{"compound": "KAuTe", "space_group": "Cmcm", "method": "HSEsol", "calculated smallest direct gap [eV]": 2.77, "theoretical density [g cm⁻³]": 5.79}
{"compound": "Y2Mn3N4", "space_group": "P-1", "method": "r²SCAN", "magnetic moment per atom [μ_B/atom]": 0.0}
{"compound": "SrSiAsP", "space_group": "I212121", "method": "r2SCAN+rVV10", "ΔEf [eV atom⁻¹]": -0.8}
{"compound": "Ge3 Ir1 Y4", "space_group": "No. 25", "method": "r²SCAN", "volume [Å³/atom]": 23}